First-principles data

| crystal | case | functional | Bader charge of the H atom in charge state +1 [e] | Bader charge of the H atom in charge state 0 [e] | Bader charge of the H atom in charge state -1 [e] |
|---|---|---|---|---|---|
| 2H-molybdenum diselenide | point defect H_{Se} | r²SCAN+rVV10 | -0.44 | -0.43 | -0.42 |